Computed values

Compound; Space group; Method; Formation energy from the elements [eV atom⁻¹]
Pt3B2; R-3c; DFT-r2SCAN; -0.25
ZrTaRu2; P4/mmm; TM; -0.48
InGaGe2O7; Imma; DFT-HSE06; -1.62
strontium zincate; R-3m; vdW-DF; -2.31
Li2ReCl6; R-3; r²SCAN+D3(BJ); -1.48
V4Rh; I4/m; r²SCAN+SOC; -0.30
Sr3OS2; P-3m1; DFT (LDA); -2.49
CrVO4-type indium orthophosphate; Cmcm; DFT-PBEsol; -2.03